{"formula": "Co₂PtPd₃Ni₆", "sg": "Pmm2, #25", "xc": "EAM (force field)", "bulk modulus [GPa]": 177}